Simulation summary

GW (G0W0@r2SCAN) run on Rb3CuC4 (space group #166), start: r²SCAN finished: calculated band gap Eg = 4.70 eV
HSEsol run on ordered KMg0.5Cd0.5As (space group #72) finished: calculated Eg (direct) = 1.35 eV, mass per unit volume = 3.82 g/cc, energy relative to the most stable decomposition products = -4 meV atom⁻¹
r2SCAN+rVV10 run on LiFeCl3 (space group #38) finished: highest magnetic moment on any atom = 3.52 μ_B, spontaneous magnetization = 0.24 T, energy gain of the FM state over the most stable alternative spin configuration = -15 meV per magnetic atom
r2SCAN run on PdPt2Hg (space group R-3m), no spin finished: bulk modulus B = 191 GPa
PBE run on V2B (space group #140) finished: atomic volume = 10.5 Å3/atom
r2SCAN+rVV10 run on KAs4O6(N3) (space group P6/mmm) finished: magnetic moment per atom = 0.00 Bohr magnetons per atom
r2SCAN+U run on La2NiFeO6 (space group #51) (remark: the magnetic order is undecided) finished: magnetic moment per atom = 0.60 Bohr magnetons per atom
r2SCAN run on Li2Ge2Se5 (space group #36) finished: mass per unit volume = 4.02 g/cc, energy relative to the most stable decomposition products = 10 meV atom⁻¹, atomisation energy per atom = 3.32 eV/atom
r2SCAN+rVV10 run on ordered CsMg0.5Cd0.5Br3 (space group #225) finished: mass per unit volume = 4.60 g/cc, energy relative to the most stable decomposition products = 26 meV atom⁻¹, atomisation energy per atom = 3.04 eV/atom
DD-r2SCANH run on Li14Si3O13 (space group #5) finished: excess of the smallest direct bandgap over the fundamental bandgap at the DD-r2SCANH level = 0.01 eV
r2SCAN run on LiAlF4 (space group #30) finished: atomic volume = 9.5 Å3/atom
r2SCAN+U+V run on Li3Fe(PO4)2 (space group #12) finished: average U value from linear response theory with r²SCAN = 5.61 eV, average metal–ligand intersite Hubbard V from linear response (r2SCAN) = 1.16 eV
r2SCAN run on SrCdZn (space group P-6m2) finished: mass per unit volume = 5.35 g/cc, energy relative to the most stable decomposition products = 31 meV atom⁻¹, atomisation energy per atom = 1.73 eV/atom, density of states at the Fermi level = 0.70 per eV per atom
HSE06 run on Ac2ThSnS3 (space group #9) finished: calculated Eg (direct) = 0.54 eV
r2SCAN+rVV10 run on Th3Pt3As4 (space group #44) finished: mass per unit volume = 11.95 g/cc, energy relative to the most stable decomposition products = 134 meV atom⁻¹, atomisation energy per atom = 6.14 eV/atom, density of states at the Fermi level = 0.39 per eV per atom
r2SCAN+rVV10 run on Mg2RuH6 (space group #225) finished: magnetic moment per atom = 0.00 Bohr magnetons per atom
r2SCAN run on NaEuOs4P4 (space group #123) finished: highest magnetic moment on any atom = 6.80 μ_B, spontaneous magnetization = 0.00 T, unsigned degree of spin polarisation at EF = 0.0 %, energy gain of the FM state over the most stable alternative spin configuration = -4 meV per magnetic atom
r2SCAN run on V5C3H2 (space group R-3m) finished: bulk modulus B = 250 GPa
PBE run on ZrTi2Nb6 (space group P-3m1) finished: bulk modulus B = 143 GPa
r2SCAN+U+rVV10 run on Ti2O3 (space group C2/c) finished: calculated Eg (direct) = 1.01 eV
r2SCAN run on perovskite CaFeO3 (space group #62) finished: mass per unit volume = 4.54 g/cc, energy relative to the most stable decomposition products = -30 meV atom⁻¹, atomisation energy per atom = 5.33 eV/atom, density of states at the Fermi level = 0.18 per eV per atom
PBE run on LiZn4As3 (space group #166) finished: mass per unit volume = 5.24 g/cc, energy relative to the most stable decomposition products = 28 meV atom⁻¹, atomisation energy per atom = 2.13 eV/atom
r2SCAN run on HfCoAs (space group #216) finished: calculated band gap Eg = 1.47 eV
r2SCAN run on TaNiBe (space group #74) finished: formation energy = -0.28 eV/atom